Computed values

[DFT (r2SCAN)] triclinic BaAlGaO₄ in P1, No. 1: mean electron mass = 0.42 m_e
[DFT (PBEsol)] rhombohedral LiScSe₂ in R3̄m, No. 166: mean electron mass = 0.50 m_e
[DFT (PBEsol)] Cu2MgSiS4 in Pc: mean electron mass = 0.23 m_e
[DFT (r2SCAN)] orthorhombic Cu₂HgGeS₂Se₂ in Fmm2, No. 42 (remark: doubtful: the gap is so narrow that the bands may be inverted): mean electron mass = 0.07 m_e
[r2SCAN+D4] Cs6AgAuO2 in P-6m2: mean electron mass = 0.56 m_e
[DFT (r2SCAN)] rhombohedral ScAlO₃ in R3c, No. 161 (remark: doubtful): mean electron mass = 2.71 m_e
[TASK] tetragonal Ca₃ZnO₄ in I4/mmm, No. 139: mean electron mass = 0.44 m_e
[DFT (r2SCAN)] monoclinic SnHfSi₂O₈ in C2/m, No. 12: mean electron mass = 0.43 m_e
[optPBE-vdW] monoclinic Cs₂Be₂BrCl₅ in Cm, No. 8: mean electron mass = 0.40 m_e
[DFT (r2SCAN)] trigonal CdMg₅S₄Te₂ in P3m1, No. 156: mean electron mass = 0.27 m_e
[MS-B86bl] monoclinic CsLi₂Au₃Br₆ in C2/m, No. 12: mean electron mass = 0.37 m_e
[DFT (r2SCAN)] half-Heusler ZrPdGe in F-43m: mean electron mass = 0.71 m_e